First-principles data

When Sb$_{2}$AsTe (R$\bar{3}$m) is calculated with PBEsol, the volume per atom is 26.9 Å³/atom.
When CdHgZnS3 (P3m1) is calculated with Stillinger-Weber (force field), the volume per atom is 23.1 Å³/atom.
We ran HISS on CaIn2Sb (P4/mmm) (at 3 GPa) and found that its volume per atom is 25.4 Å³/atom.
When TiFeCo4 (F-43m) is calculated with PBEsol, the volume per atom is 11.4 Å³/atom.